Calculated properties

PBEsol ΔSCF on r2SCAN+rVV10 geometries predicts that a surface Ti atom (bonded to 8 Si, and to N of the adsorbate; level with the adsorbate-free surface's top heavy atom) beside intact adsorbed pyrrole on clean C54-TiSi2(001) (coverage 0.64 × 10¹⁴ cm⁻²) (remark: its lab check passed, but had no case like this; the thin slab distorts; the surface is metastable, as it has a lower form; its calibration, in a metal, may not carry over) has a Ti 2p3/2 core-level binding energy (CLBE, Fermi-level reference, aligned to one measured peak) of 453.86 eV.
r2SCAN ΔSCF on r2SCAN+rVV10 geometries predicts that a surface Ti atom (bonded to 5 N, and to Si of the adsorbate; 0.1 Å below the adsorbate-free surface's top heavy atom) beside reacted Si(nPr)Cl3 (split into C3H7Cl2Si (on Ti) and Cl (on Ti)) on bare TiN (100) substrate (coverage 0.86 × 10¹⁴ cm⁻²) (remark: its lab check passed, but had no case like this; its calibration, in a metal, may not carry over; other products may be lower) has a Ti 2p3/2 core-level binding energy (CLBE, Fermi-level reference, aligned to one measured peak) of 454.74 eV.